Computed values

compound, system, method, remark, ⁶⁷Zn quadrupole coupling C_Q (eQV_zz/h) [MHz]
"InGaZnO4 (amorphous, quench rate = 3 K/ps)", "Zn atom (bonded to 5 O at 1.97 to 2.28 Å), defect-free, melt-quenched sample 3", r²SCAN with semicore states, such values missed their lab check; a learned potential made the glass, 18.8